DFT results

In$_5$Mg$_7$ (C2/m), (001) facet | r²SCAN | surface energy 0.5 J/m²
wurtz-stannite MnCu$_2$SiSe$_4$, (010) facet | r²SCAN | surface energy 0.2 J/m²